First-principles data

We ran HSE06 hybrid DFT on LiZnInAsP (Pmm2, No. 25) and found that its assured hole complexity factor calculated with the HSE06 hybrid functional is 1.5, its assured m*$_{DOS}$,h (HSE06) is 0.40 m_e, its HSE06 Fermi surface complexity factor for electrons is 0.9, its minimum eigenvalue of the electron effective mass tensor at the HSE06 level is 0.10 m_e, its m$_e$* (HSE06, heaviest direction) is 0.10 m_e and its HSE06 minimum direct CB1–CB2 splitting near the CBM is 0.61 eV.